Simulation summary

- GdSn3 intermetallic [P4/mmm, tetragonal], -1% uniaxial strain along [110]: HSE06 magnetic moment per atom 0.00 μB/atom
- Co3Ir3Al5Ge (cobalt iridium aluminum germanide) [Cmm2, orthorhombic]: LDA magnetic moment per atom 0.08 μB/atom